According to r²SCAN, triclinic IrCl2F4 (P-1) has an atomic volume of 18.5 Å³/atom.

According to r²SCAN+U, Ca<sub>2</sub>MgMo<sub>3</sub>O<sub>8</sub> (C2/m) has an atomic volume of 13.2 Å³/atom.